Calculated properties

According to r2SCAN+rVV10, the reaction Pb* + 2 F* + Ga(NMe2)3(g) → Pb vacancy + PbF(NMe2)(g) + GaF(NMe2)2(g) at a top Pb atom (originally bonded to 7 F) on (111)-oriented β-PbF2 surface (periodic surface cell, 1.35 nm² in area) (remark: this method missed its lab check on which materials etch; may include a rearrangement of the surface; the vacancy's form may be peculiar to r2SCAN+rVV10) has an overall reaction energy per atom removed of 2.80 eV. At the transition-state theory on r2SCAN+rVV10 with PBEsol's prefactor level, a single Hf adatom on Ru(10-10) (remark: this method missed its lab check on barriers; the slab's magnetism may be an artefact; only a scale, as the barrier is under 3 kT) shows a rate per path of hopping in the easiest direction (250 °C) of 1.9e+11 s⁻¹ and a rate per path of hopping in the easiest direction (400 °C) of 3e+11 s⁻¹. According to PBEsol on r2SCAN+rVV10 geometries, rutile TiO2 with 1 B_Ti and 1 H_i per 16-f.u. cell (lowest-energy configuration found, relaxed to zero stress, space group P1, parent rutile axes with a ≤ b) (remark: not checked against measurements; the rutile cell can't hold a distortion that may lower it) has a mean Born effective charge of Ti along a of 5.94 e, a mean Born effective charge of Ti along b of 6.05 e, a mean Born effective charge of Ti along c of 7.22 e, a mean Born effective charge of B along a of 3.18 e, a mean Born effective charge of B along b of 1.50 e and a mean Born effective charge of B along c of 3.82 e. At the r2SCAN+rVV10//rev-vdW-DF2 level, SiH(CH3)3 adsorbed on Ir(111) precovered with 1.9 hfac per nm² (1.61 nm² cell, hfac: hexafluoroacetylacetonate) (remark: the same calculation in rev-vdW-DF2 missed its lab check on clean surfaces) shows an adsorption energy (negative if bound) of -1.15 eV.